formula; space group; system; method; elastic strain energy [meV atom⁻¹]; tension-positive uniaxial stress [GPa]
InGaZnO4; R3m; -2.4% uniaxial strain along [0001]; PET-OMAD-S+D3(BJ) (machine-learned potential); 3.735; -4.260
InN2Sc; P4/mmm; +3% uniaxial strain along [001], other dimensions held; DFT-PBE; 8.626; 6.910